First-principles data

crystal  symmetry  functional  result
C8H21Cl2NOPdS2  P-1, No. 2  r2SCAN+rVV10  splitting of the top two valence bands 0.00 eV
La3InAl  Cmcm, No. 63  r²SCAN  mean atomic volume 31.4 Å^3/atom